First-principles data

| formula | case | method | remark | result |
|---|---|---|---|---|
| AlH₂Br at Al-terminated ZrAl₃(110) (D0₂₃ phase) | - | rev-vdW-DF2 | - | zero-point energy change on adsorption 0.05 eV; net Bader charge on the adsorbate -1.19 e; work function change on adsorption (one adsorbate per 1.47 nm²) 0.37 eV; highest harmonic wavenumber of the adsorbate 1283 cm-1 |
| amorphous indium gallium zinc oxide with an atomic ratio of In:Ga:Zn = 3:2:1 | O atom (bonded to 2 In and 2 Zn; 3.81 Å from the defect) at an O vacancy holding one H (charge +1; as H on metal; the missing O was bonded to 2 In, 1 Ga and 1 Zn; nearest metals In at 2.0 Å, In at 2.1 Å, Ga at 2.7 Å, Zn at 2.9 Å and Zn at 3.0 Å) | LAK on r2SCAN geometries | such values missed their lab check; a learned potential made the glass | quadrupole coupling C_Q of ¹⁷O 2.15 MHz |